DFT results

reaction Rh(acac)(cod)* + H* → Rh(cod)* + Hacac* on Rh(100), Hacac: acetylacetone (enol), acac: acetylacetonate, cod: 1,5-cyclooctadiene by rev-vdW-DF2 (remark: the saddle is only one stage's, and another may be higher; DFT didn't follow the whole path) → Rh-O separation at the saddle point for the dissociating bond 2.34 angstrom, d<sub>TS</sub>(O-H), forming bond 1.34 angstrom, ν‡ (magnitude of the imaginary frequency, fixed slab) 1203 cm⁻¹, net Bader charge of the adsorbate at the transition state -0.25 e, ZPE correction to E<sub>a</sub>,fwd -0.06 eV